DFT results

| formula | symmetry | case | theory | remark | result |
|---|---|---|---|---|---|
| Ga₃Ni₁₂Ru | No. 123 | - | MS-PBEl | - | average DOS within approximately ±0.4 eV of the Fermi level 0.750 states/eV per atom; spin polarisation of the electronic states near the Fermi level -27.97 %; maximum spin magnetic moment on a single atom 1.393 Bohr magnetons |
| As₆La₅Y | No. 12 | - | DFT-PBEsol | - | average DOS within approximately ±0.4 eV of the Fermi level 0.170 states/eV per atom |
| GeMn₂ | No. 194 | ferromagnetic (112̄0) planes stacked antiferromagnetically | DFT-PBEsol | - | average DOS within approximately ±0.4 eV of the Fermi level 0.978 states/eV per atom; maximum spin magnetic moment on a single atom 2.391 Bohr magnetons; ΔE vs. FM start 7.98 meV per Mn atom |
| Al₃Ga₃N₄P₂ | No. 156 | - | DFT (LDA) | - | average DOS within approximately ±0.4 eV of the Fermi level 0.062 states/eV per atom |
| AsLa₄S₇ | No. 115 | - | GAM | - | average DOS within approximately ±0.4 eV of the Fermi level 0.218 states/eV per atom |
| Al₄Cr₃Mg₄ | No. 8 | - | DFT-PBEsol | - | average DOS within approximately ±0.4 eV of the Fermi level 0.533 states/eV per atom; spin polarisation of the electronic states near the Fermi level -22.70 %; maximum spin magnetic moment on a single atom 3.342 Bohr magnetons |
| Pb₁₁SiSn₂ | No. 160 | - | DFT (LDA) | - | average DOS within approximately ±0.4 eV of the Fermi level 0.284 states/eV per atom |
| Ge₁₁SiSn₂ | No. 160 | - | GFN1-xTB (tight binding) | - | average DOS within approximately ±0.4 eV of the Fermi level 0.189 states/eV per atom |
| Mn₃NP | No. 63 | ferromagnetic (100) planes stacked antiferromagnetically | DFT-r2SCAN | - | average DOS within approximately ±0.4 eV of the Fermi level 0.382 states/eV per atom; maximum spin magnetic moment on a single atom 3.486 Bohr magnetons; ΔE vs. FM start -184.6 meV per Mn atom |
| Al₂CLa₂Mn₂ | No. 12 | ferromagnetic | DFT-r2SCAN | - | average DOS within approximately ±0.4 eV of the Fermi level 0.661 states/eV per atom; spin polarisation of the electronic states near the Fermi level -32.08 %; maximum spin magnetic moment on a single atom 2.554 Bohr magnetons |
| Ti8Ru3Cu5 | P4mm | - | DFT-r2SCAN | - | average DOS within approximately ±0.4 eV of the Fermi level 0.965 states/eV per atom; shear modulus (VRH average) 61.29 GPa; Hill Young's modulus EH 162.7 GPa; elastic stiffness c11 255.0 GPa; elastic stiffness c12 88.88 GPa; elastic stiffness c13 132.0 GPa |
| Li₅MnPt₆ | No. 71 | - | DFT-PBEsol | not the ground state | average DOS within approximately ±0.4 eV of the Fermi level 0.489 states/eV per atom; spin polarisation of the electronic states near the Fermi level 18.68 %; shear modulus (VRH average) 52.59 GPa; Hill Young's modulus EH 137.2 GPa; maximum spin magnetic moment on a single atom 3.421 Bohr magnetons; Hill-averaged Poisson ratio 0.304 |
| WMo3O8 | Immm | on the lattice of WTi3O8 | DFT-PBEsol | - | average DOS within approximately ±0.4 eV of the Fermi level 0.484 states/eV per atom |
| CuRh₂Se₄ | No. 227 | biaxial ε∥ = -0.75%, (100) plane | DFT-r2SCAN | - | average DOS within approximately ±0.4 eV of the Fermi level 0.443 states/eV per atom; energy difference ΔE with respect to the unstrained lattice 0.888 meV/atom; average of the two in-plane principal stresses (tension taken as positive) -0.896 GPa |
| ScAgZn4 | P63mc | - | DFT-PBEsol | - | average DOS within approximately ±0.4 eV of the Fermi level 0.511 states/eV per atom; shear modulus (VRH average) 22.22 GPa; Hill Young's modulus EH 62.00 GPa; elastic stiffness c11 130.1 GPa; elastic stiffness c12 108.1 GPa; elastic stiffness c13 64.28 GPa |
| Co₂Ni₉Pd | No. 123 | - | DFT-PBEsol | - | average DOS within approximately ±0.4 eV of the Fermi level 1.320 states/eV per atom; spin polarisation of the electronic states near the Fermi level -71.46 %; maximum spin magnetic moment on a single atom 1.847 Bohr magnetons |